DFT results

DFT-r2SCAN gives Ti₂AgAu [Pmma] a states at Fermi level with spin-orbit coupling of 0.49 per eV per atom.

DFT-r2SCAN gives TlV₂TeO₈ [C2/m] a states at Fermi level with spin-orbit coupling of 0.19 per eV per atom.

DFT-r2SCAN predicts that RhPt₄Cu₅ [P1̄] has a states at Fermi level with spin-orbit coupling of 0.65 per eV per atom and a cohesive energy with spin-orbit coupling of 4.64 eV/atom.

DFT-r2SCAN gives LaIr₂Ge₂ [I4/mmm] a states at Fermi level with spin-orbit coupling of 0.31 per eV per atom.

DFT-r2SCAN predicts that VW₂MoCr [P2₁/m] has a states at Fermi level with spin-orbit coupling of 0.46 per eV per atom.

DFT-r2SCAN predicts that HfPd₆Zn₅ [Cmmm] has a states at Fermi level with spin-orbit coupling of 0.26 per eV per atom.

DFT-r2SCAN predicts that Ti₃PtC [R3̄c] has a states at Fermi level with spin-orbit coupling of 0.31 per eV per atom and a cohesive energy with spin-orbit coupling of 6.28 eV/atom.

DFT-r2SCAN predicts that Pd₃AuSn [Cmcm] has a states at Fermi level with spin-orbit coupling of 0.36 per eV per atom.

DFT-r2SCAN predicts that CuPd2PtO6 [Cmmm] has a states at Fermi level with spin-orbit coupling of 0.13 per eV per atom.

DFT-r2SCAN predicts that Ti₄GeC₂Sb [P6̄m2] has a states at Fermi level with spin-orbit coupling of 0.50 per eV per atom.

DFT-r2SCAN predicts that LaNi₂Au [Pmma] has a states at Fermi level with spin-orbit coupling of 0.48 per eV per atom.

DFT-r2SCAN gives SrIrSi [P2₁3] a states at Fermi level with spin-orbit coupling of 0.69 per eV per atom.

r²SCAN+rVV10 gives Y₂MgTe₃ [R3̄c] a states at Fermi level with spin-orbit coupling of 0.38 per eV per atom.

DFT-r2SCAN gives Sc3TiPt12 [P4/mmm] a states at Fermi level with spin-orbit coupling of 0.62 per eV per atom and a cohesive energy with spin-orbit coupling of 5.95 eV/atom.

DFT-r2SCAN predicts that BaRhPtIn₂ [P4/nmm] has a states at Fermi level with spin-orbit coupling of 0.44 per eV per atom.

DFT-r2SCAN gives IrV₂S₄ [C2/m] a states at Fermi level with spin-orbit coupling of 0.24 per eV per atom and a cohesive energy with spin-orbit coupling of 4.86 eV/atom.